Simulation summary

Sn3Nb2S10 [C2/m, No. 12]; PET-MAD-S 1.6+D3(BJ) (machine-learned potential); softest optical mode frequency at q = 0 (negative if unstable) 37.20 cm⁻¹
FeSc4Te [C2/c, No. 15], (001) face, 7.6 Å thick; r²SCAN; ⟨dNN⟩ 2.497 Å; geometric slab thickness excluding atomic radii 6.214 Å; min. internuclear distance 2.209 Å
B5N4P [I-4, No. 82], (100) face, 12.1 Å thick; LDA; theoretical minimum direct band gap 0.901 eV
Cr2Mn3Ti3 [R-3m, No. 166]; PBEsol; heat of formation -0.17 eV atom⁻¹